Computed values

[r2SCAN molecular dynamics] BN (F-43m), recoil event initiated on the nitrogen sublattice, one simulation of a primary knock-on atom with 4 bonds to boron, 0 K cell of 184 atoms, launched with 32.6 eV roughly 3° off [111] and 68° from head-on toward a bonded neighbor, launch line passing 0.2 Å from the boron atom 4.7 Å ahead: time of maximum E_pot = 34.4 fs, distance of the primary knock-on atom (PKA) from its initial position when the potential energy is highest = 2.66 Å, closest approach between any two boron atoms in the cell = 2.17 Å, d_min(B–N) reached in the cell = 1.23 Å, closest approach between any two nitrogen atoms in the cell = 1.22 Å
[r2SCAN molecular dynamics] SiGe (F-43m), recoil event initiated on the silicon sublattice, PKA coordinated by 4 Ge, 144-atom supercell, 0 K, recoil direction [-1 0.15 0.55], 46° from the direction to a bonded neighbor, impact parameter 1.1 Å with the Ge atom 4.5 Å ahead, single trajectory, PKA energy 29.7 eV: time of maximum E_pot = 130.4 fs, distance of the primary knock-on atom (PKA) from its initial position when the potential energy is highest = 2.42 Å, closest approach between any two germanium atoms in the cell = 2.08 Å, d_min(Ge–Si) reached in the cell = 1.54 Å, closest approach between any two silicon atoms in the cell = 1.92 Å
[r2SCAN molecular dynamics] HfO2, recoil event initiated on the oxygen sublattice, baddeleyite, monoclinic, a < b < c, β = 99°, PKA with 3 Hf nearest bonded neighbours, 192 atoms, 0 K, PKA [0.56 1 0.7], angle to a bonded-neighbour direction 55°, impact parameter 0.8 Å relative to the O atom 2.7 Å ahead, ER = 35.7 eV, single trajectory: time of maximum E_pot = 99.1 fs, distance of the primary knock-on atom (PKA) from its initial position when the potential energy is highest = 6.15 Å, closest approach between any two hafnium atoms in the cell = 2.94 Å, d_min(Hf–O) reached in the cell = 1.52 Å, closest approach between any two oxygen atoms in the cell = 1.22 Å
[r2SCAN molecular dynamics] SiC (P6_3mc), recoil event initiated on the silicon sublattice, 4H, PKA on one of the inequivalent sites of the polytype, 4 C bonded neighbours, cell of 192 atoms at 0 K, kick ≈3° off [11-20], 37° off a bond direction, line misses the Si atom 3.1 Å ahead by 0.2 Å, one run at a recoil energy of 56.3 eV: time of maximum E_pot = 59.1 fs, distance of the primary knock-on atom (PKA) from its initial position when the potential energy is highest = 3.59 Å, closest approach between any two carbon atoms in the cell = 1.19 Å, d_min(C–Si) reached in the cell = 1.34 Å, closest approach between any two silicon atoms in the cell = 1.44 Å
[r2SCAN molecular dynamics] MoS2, recoil event initiated on the molybdenum sublattice, 2H phase, S coordination 6, 150 atoms, 0 K, r2SCAN+rVV10 a and c, Miller-Bravais recoil direction [-0.32 1 -0.68 -0.47], 16° from the nearest bond, impact parameter 0.7 Å relative to the S atom 2.3 Å ahead, one trajectory, recoil energy 22.6 eV: time of maximum E_pot = 207.4 fs, distance of the primary knock-on atom (PKA) from its initial position when the potential energy is highest = 3.96 Å, closest approach between any two molybdenum atoms in the cell = 2.46 Å, d_min(Mo–S) reached in the cell = 1.78 Å, closest approach between any two sulfur atoms in the cell = 1.74 Å
[r2SCAN molecular dynamics] WS2, recoil event initiated on the tungsten sublattice, 2H stacking, CN = 6 (S), N = 150 atoms, T = 0 K, lattice from r2SCAN+rVV10, recoil tilted ~3° from [0001], 48° from the vector to a bonded atom, impact parameter b = 0.2 Å for the S 4.7 Å downrange, E_PKA = 15.7 eV, single run: time of maximum E_pot = 168.0 fs, distance of the primary knock-on atom (PKA) from its initial position when the potential energy is highest = 2.62 Å, closest approach between any two sulfur atoms in the cell = 2.30 Å, d_min(S–W) reached in the cell = 2.04 Å, closest approach between any two tungsten atoms in the cell = 3.03 Å